Calculated properties

(110)-oriented orthorhombic MnCo2Ga8 surface (space group Cmmm, orthorhombic), t_film = 6.4 Å by r2SCAN meta-GGA (remark: doubtful) -> work function φ 4.30 eV
Cu2GeSTe2 (space group Imm2) by PET-MAD-S 1.6 (machine-learned potential) -> ΔEf -0.18 eV atom⁻¹